First-principles data

rock-salt ZnO (space group Fm-3m) by MACE-MPA-0 (machine-learned potential) => Voigt–Reuss–Hill shear modulus 67.04 GPa, Young's modulus (Voigt–Reuss–Hill average) 179.2 GPa, elastic tensor component C11 241.7 GPa, elastic tensor component C12 153.1 GPa, elastic tensor component C44 88.49 GPa, ν_VRH 0.337 [observed: ZnO (hexagonal, P63mc): shear modulus = 45 GPa (polycrystal, 293 K); ZnO (wurtzite, P63mc): Young's modulus = 124 GPa (Voigt average from measured single-crystal stiffnesses), Poisson's ratio = 0.35 (single crystal, average computed from measured stiffnesses)]
trigonal K3NaMn2F8 (space group #164) by PBE+U => ΔE_f -2.91 eV atom⁻¹
cubic cesium hexafluorosilicate (space group #225), lattice parameters set to Cs2GeF6 values by DFT (PBEsol) => mean distance to the closest neighbouring atom 2.043 Å, average distance from the Si site to its 6 nearest neighbors 1.711 Å
rhombohedral InAlO3 (space group #155) by MACE-MPA-0 (machine-learned potential) => Voigt–Reuss–Hill shear modulus 86.38 GPa, Young's modulus (Voigt–Reuss–Hill average) 224.4 GPa, elastic tensor component C11 331.6 GPa, elastic tensor component C12 156.4 GPa, elastic tensor component C13 109.3 GPa, elastic tensor component C33 277.4 GPa